Within DFT-r2SCAN, Cd_Cu in CuPt7 (Fm-3m, cubic) (1 out of 4) is found to have a density of states within about 0.4 eV of the Fermi energy of 1.075 states/eV per atom.
Neutral H_i in Ba3NbO9Sc2 (P-3m1, trigonal) (30-atom supercell) was studied in BEEF-vdW, where its density of states within about 0.4 eV of the Fermi energy equals 0.447 states/eV per atom.
Hf_Zr (site 1 of 2) in C5W3Zr3 (Cm, monoclinic) (with 16.7% hafnium) was studied in revTPSS, where its density of states within about 0.4 eV of the Fermi energy equals 0.371 states/eV per atom.
Within AM05, neutral S_i in Cu3PS4 (P-43m, cubic) (32-atom supercell) is found to have a density of states within about 0.4 eV of the Fermi energy of 0.373 states/eV per atom.
A neutral Nb vacancy (4-fold site) in Nb5Si2P (Fmmm) (32-atom cell) was studied in DFT-HSE06, where its density of states within about 0.4 eV of the Fermi energy equals 0.353 states/eV per atom.
Neutral Ti_Ag in AgAl2Ti (P4/mmm, tetragonal) (32-atom supercell) was studied in SCAN+rVV10, where its density of states within about 0.4 eV of the Fermi energy equals 0.547 states/eV per atom.
Within r2SCAN+rVV10, Co_Ni (site 2 of 2) in AgCuIn8Ni2 (P422, tetragonal) (1 out of 4) is found to have a density of states within about 0.4 eV of the Fermi energy of 0.450 states/eV per atom.
Within DFT (LDA), Rh_Fe (site 1 of 2) in 6H-BaFeO3 (P6_3/mmc, hexagonal) (1 out of 6) is found to have a density of states within about 0.4 eV of the Fermi energy of 0.356 states/eV per atom, a near-E_F spin polarization of -30.26 %, a net magnetic moment of the simulation cell (spin only) of 17.42 μ_B and a maximum local spin moment of 3.531 μ_B.
Within vdW-DF3-opt1, Co_Ni (site 1 of 2) in AgBiIn4Ni6 (Imm2, orthorhombic) (1 out of 18) is found to have a density of states within about 0.4 eV of the Fermi energy of 0.600 states/eV per atom.
Cd_Al in Ag4AlMg3 (R-3m, rhombohedral) (1 out of 4) was studied in DFT-PBEsol, where its density of states within about 0.4 eV of the Fermi energy equals 0.270 states/eV per atom.
Co substituting for Rh in Zr3Rh2PdAl3 (P31m) (1 in 6) was studied in r2SCAN-L, where its density of states within about 0.4 eV of the Fermi energy equals 0.505 states/eV per atom.
F substituting for O in CaCuO2 (P4/mmm) (1 in 16) was studied in DFT-HSE06, where its density of states within about 0.4 eV of the Fermi energy equals 0.124 states/eV per atom.